First-principles data

Formula  Symmetry  Theory  Remark  Formation energy referenced to the Fd$\bar{3}$m phases of ZnGa$_{2}$O$_{4}$ and ZnAl$_{2}$O$_{4}$ [meV per atom]
orthorhombic ZnAlGaO$_{4}$  Imma, no. 74  HSE12s  doubtful: it includes the strain energy of another functional's geometry  7.944